compound & case & method & remark & result \\
\hline
gaseous Rh(acac)(cod) & name: (acetylacetonato)(1,5-cyclooctadiene)rhodium & ωB97X-D3(BJ) & - & zero-point vibrational energy 8.148 eV \\
gas-phase reaction InMe2(O2CH) → InHMe2 + CO2 & - & ωB97M-V//PBE0-D3(BJ) & not checked against measurements & single-step enthalpy barrier at 298 K 151.1 kJ mol⁻¹; ΔG‡ (298 K, 1 bar), one step 150 kJ mol⁻¹; ΔG‡ (500 K, 1 bar), one step 149 kJ mol⁻¹; ΔG‡ (700 K, 1 bar), one step 149 kJ mol⁻¹ \\